According to r2SCAN+rVV10, the anatase polymorph of TiO2 with 1 B and 1 Ta incorporated substitutionally at Ti sites for every 16 formula units (lowest arrangement found, stress-free, space group P1) (remark: not checked against measurements) has a ⟨Ti–X⟩ bond length of 1.943 Å, an ECN of Ti of 5.9, a ⟨Ta–X⟩ bond length of 1.956 Å, an ECN of Ta of 5.6, a ⟨B–X⟩ bond length of 1.379 Å and an ECN of B of 3.
At the r2SCAN+rVV10 level, the anatase polymorph of TiO2 doped substitutionally with 1 B (for Ti) and interstitially with 1 H per 16 formula units (lowest arrangement found, stress-free, space group P1) (remark: not checked against measurements) shows a ⟨Ti–X⟩ bond length of 1.942 Å, an ECN of Ti of 5.9, a ⟨B–X⟩ bond length of 1.377 Å, an ECN of B of 3, a ⟨H–X⟩ bond length of 0.996 Å and an ECN of H of 1.
According to r2SCAN+rVV10, TiO2:P,Li (α-PbO2 type, 3 P_Ti + 1 Li_Ti per 16 f.u.) (lowest arrangement found, stress-free, space group P1) (remark: not checked against measurements; the α-PbO2-type cell is partly reconstructed; the α-PbO2-type cell's phonons weren't tested) has a ⟨Ti–X⟩ bond length of 1.918 Å, an ECN of Ti of 5, a ⟨P–X⟩ bond length of 1.542 Å, an ECN of P of 4, a ⟨Li–X⟩ bond length of 2.076 Å and an ECN of Li of 4.8.
According to r2SCAN+rVV10, anatase TiO2 with 1 Dy for Ti and 1 interstitial H in 16 formula units (lowest arrangement found, stress-free, space group Pm) (remark: not checked against measurements) has a ⟨Ti–X⟩ bond length of 1.944 Å, a minimum first-shell bond length R_min of Ti of 1.825 Å, an ECN of Ti of 5.8, a maximum deviation of titanium from its ideal crystallographic position of 0.17 Å, a ⟨Dy–X⟩ bond length of 2.180 Å and a minimum first-shell bond length R_min of Dy of 2.119 Å.